With rev-vdW-DF2//r2SCAN+rVV10, we obtain for the reaction O-H* + Mo(PhEt)2 → O-Mo(PhEt)(PhEt·H)* (Mo(PhEt)2 = bis(ethylbenzene)molybdenum) at a full inhibitor layer of butylphosphonic acid (bound by BuPO3H2 + OH* → PC4H10O3* + H2O; 3.4 per nm²), less one molecule per cell, on amorphous SiO2 with 4.1 OH per nm² (1.45 nm² cell) (remark: not checked against measurements; a spectator ligand has slipped on or left its metal; one patch of a glass that a learned potential made; the slab has a lower form) an adsorbed-product state energy with respect to the isolated reactants of 0.38 eV.
Calculations on CH3C(CH2)O* + O* → CH3C(CH)O* + OH* on Ru(0001) with RPBE//rev-vdW-DF2 (remark: not checked against measurements) yield a reaction energy with each species adsorbed separately of 0.14 eV.
Calculations on the Mo(110) surface reaction MoO((CH3)3CN) → MoO + (CH3)3CN (all species adsorbed) with rev-vdW-DF2 (remark: this method puts whole depositions too far uphill; a ligand is bound by another atom than usual) yield a reaction energy with each species adsorbed separately of 0.25 eV.
With rev-vdW-DF2//r2SCAN+rVV10, we obtain for the etch step *RhF + *F → RhF2(g) (the Rh is an adatom, and takes F from the terrace) on Rh(111) with 9.1 F per nm² on its terrace (0.99 nm² cell) (remark: not checked against measurements; another form of the site takes a further ligand with no barrier; its electronic state is in doubt; r2SCAN+rVV10's magnetism here may be an artefact; the open-shell product is less sure) a ΔE to the separated products of 1.35 eV.
With RPBE//rev-vdW-DF2, we obtain for the reaction CHCHCHC* → CHCHC* + CH* on Ir(111) (remark: not checked against measurements) a reaction energy with each species adsorbed separately of -0.19 eV.